Calculated properties

When the (010) ordered Sn0.5Ge0.5O2 surface (Cmmm, #65) (13.1-Å-thick slab) is calculated with BLYP, the VBM depth below vacuum is 7.17 eV. When anatase-type ZrO2 (I41/amd, #141) is calculated with HSE06@PBE, the calculated band gap Eg is 5.89 eV. Experimentally, ZrO2 (phase not stated) has a band gap of 5.8 eV (indirect).